Simulation summary

Within DFT-r2SCAN, ZrTiAgAu (space group P4mm) (remark: metallic, and in good metals electrons carry most of the heat) is found to have a bulk over shear modulus of 2.28, a longitudinal sound speed of 4.47 km/s, a transverse sound speed of 2.35 km/s, a mean sound speed of 2.63 km/s, a Debye temperature of 296 K and a minimum lattice thermal conductivity of 0.73 W/(m K).